Computed values

[PBEsol] Zn₂PtSr (R3m): lowest zone-centre optic mode frequency (negative when imaginary) = 68.43 cm-1, basal-plane resistivity due to electron-phonon scattering at 300 K = 15.86 μΩ cm, 300 K lattice-scattering resistivity along c = 49.14 μΩ cm, electron-phonon coupling strength λ = 0.509, electronic mean free path at T = 300 K = 6.886 nm